With rev-vdW-DF2//r2SCAN+rVV10, we obtain for the reaction SnH4(g) → SnH3* + H* (dissociative adsorption) at the two atoms of one dimer (bare Ge and bare Ge) on otherwise Cl-terminated Ge(001)-(2×1) (2.56 nm² cell) (remark: r2SCAN+rVV10 missed its lab check on barriers) an activation barrier (from the adsorbed state) of 0.30 eV, a transition-state energy (relative to the separated reactants) of -0.49 eV and a reverse barrier of 1.21 eV.